First-principles data

MgZnSe2 (P-4m2, #115), Bi(Se) defect, ordered alloy / DD-RSH-CAM / r_min(Bi–Zn), charge state q = -1: 2.57 Å / off-center distance of the Bi dopant, charge state -1: 0.09 Å